DFT results

When a C atom (in C5H9O2; bonded to 2 C and O) of reacted acetylacetone (enol) (turned into C5H9O2 (with H from the slab, on Si)) on H-terminated Si(111) (one H per top-layer Si atom) (coverage 0.87 per nm²) is calculated with r²SCAN on r²SCAN+rVV10 geometries (remark: other products may be lower), the C Bader charge (ground state) is 0.35 e, the C Bader charge (core-hole state, incl. hole charge) is -0.61 e and the adsorbate's uptake of Bader electrons in response to core ionisation (overstates the charge transfer) is 0.11.
We ran r²SCAN on r²SCAN+rVV10 geometries on a C atom (in C4H10Ga; bonded to 2 H, C and Ga) of reacted GaEt3 (split into C4H10Ga (on Mo) and C2H5 (on Mo)) on bare (110)-oriented molybdenum surface (coverage 0.89 per nm²) (remark: other products may be lower) and found that its C Bader charge (ground state) is -0.30 e, its C Bader charge (core-hole state, incl. hole charge) is -1.13 e and its adsorbate's uptake of Bader electrons in response to core ionisation (overstates the charge transfer) is 0.73.
We ran r²SCAN on r²SCAN+rVV10 geometries on a C atom (in C9H24HfN3; bonded to 3 H and C; one of 3 alike) of the adsorbed product of the step O-H* + Hf(NEtMe)4 → O-Hf(NEtMe)3* + HNEtMe on HfO2(001) (monoclinic, hydroxylated, bridging OH at 7.6 nm⁻²) (coverage 0.95 per nm²) (remark: the product may have lower forms) and found that its C Bader charge (ground state) is 0.04 e, its C Bader charge (core-hole state, incl. hole charge) is -1.12 e, its adsorbate's uptake of Bader electrons in response to core ionisation (overstates the charge transfer) is 0.15 and its spread of the C 1s initial-state shifts across like atoms (highest minus lowest) is 0.29 eV.
When a C atom (in C6H18HfMgN3O; bonded to 3 H and N; one of 6 alike) of the adsorbed product of the step Mg-O-H* + Hf(NMe2)4 → Mg-O-Hf(NMe2)3* + HNMe2 (earlier: MgCp2 binds at O-H and loses Cp as CpH, then H2O replaces the grafted group's Cp with OH, releasing CpH) on α-cristobalite SiO2(101) with 4.9 single silanols per nm² (coverage 0.61 per nm²) is calculated with r²SCAN on r²SCAN+rVV10 geometries (remark: the product may have lower forms), the C Bader charge (ground state) is 0.39 e, the C Bader charge (core-hole state, incl. hole charge) is -0.74 e, the adsorbate's uptake of Bader electrons in response to core ionisation (overstates the charge transfer) is 0.04 and the spread of the C 1s initial-state shifts across like atoms (highest minus lowest) is 0.47 eV.
We ran r²SCAN on r²SCAN+rVV10 geometries on a C atom (bonded to H and 2 C; C-C 1.36 to 1.47 Å; one of 2 alike) of intact adsorbed MgCp2 on Ir(111)-(2×2)-O (θ = 1/4, fcc sites) (coverage 0.98 per nm²) (remark: partly dissociated, with a bond stretched by over 18%) and found that its C Bader charge (ground state) is -0.07 e, its C Bader charge (core-hole state, incl. hole charge) is -1.21 e, its adsorbate's uptake of Bader electrons in response to core ionisation (overstates the charge transfer) is 0.68 and its spread of the C 1s initial-state shifts across like atoms (highest minus lowest) is 0.05 eV.
When a C atom (in C2F3O2; bonded to 2 O and C) of reacted CF3COOH (split into C2F3O2 (on Al) and H (on O)) on am-Al2O3 with a surface OH concentration of 7.2 per nm² (coverage 0.90 per nm²) is calculated with r²SCAN on r²SCAN+rVV10 geometries (remark: one small patch, and a learned potential made the glass; the surface is metastable, as it has a lower form; other products may be lower; less sure, as electrons probably drifted into a level that the hole pulls down), the C Bader charge (core-hole state, incl. hole charge) is 0.61 e and the adsorbate's uptake of Bader electrons in response to core ionisation (overstates the charge transfer) is 0.24.
When a C atom (bonded to 3 H and O; one of 4 alike) of intact adsorbed Hf(OMe)4 on bare (0001)-oriented ruthenium surface (coverage 0.99 per nm²) is calculated with r²SCAN on r²SCAN+rVV10 geometries (remark: the hole is probably overscreened in this small cell; a charge-transfer final state, so the main line may lie higher), the C Bader charge (core-hole state, incl. hole charge) is -0.56 e and the adsorbate's uptake of Bader electrons in response to core ionisation (overstates the charge transfer) is 0.60.
When a C atom (bonded to 3 H and C; one of 6 alike) of gaseous triisopropoxooxovanadium (VO(OiPr)3) (isolated molecule) is calculated with r²SCAN on r²SCAN+rVV10 geometries, the C Bader charge (ground state) is -0.02 e and the C Bader charge (core-hole state, incl. hole charge) is -1.10 e.
When a Si vacancy defect in 4H-SiC (space group P63mc, No. 186) (4H polytype, charge -4, on the Si site with 4 C at 1.88 to 1.89 Å) is calculated with r2SCAN, the mean Bader charge on 4 C atoms at 2.1 Å from the defect centre is -2.64 e and the mean Bader charge on 12 Si atoms at 3.0 Å from the defect centre is 2.74 e.
When a C atom (in CH3S; bonded to 3 H and S) of reacted MeSH (split into CH3S (on Zr) and H (on O)) on ZrO2(-111) (monoclinic, hydroxylated, bridging OH at 4.5 nm⁻²) (coverage 0.75 per nm²) is calculated with r²SCAN on r²SCAN+rVV10 geometries (remark: other products may be lower), the C Bader charge (ground state) is -0.11 e, the C Bader charge (core-hole state, incl. hole charge) is -1.12 e and the adsorbate's uptake of Bader electrons in response to core ionisation (overstates the charge transfer) is 0.19.